DFT results

With LAK on r²SCAN geometries, we obtain for a Ga atom (bonded to 4 O; 3.35 Å from the defect) at interstitial H (charge -1; as H on metal; nearest metals Zn at 1.6 Å, Zn at 1.8 Å, Ga at 2.6 Å, Zn at 2.7 Å and In at 3.2 Å) in am-InGaZnO₄ (remark: such values missed their lab check; a learned potential made the glass; usually not the lowest form at this charge) a NQCC C_Q for Ga-71 of -6.4 MHz.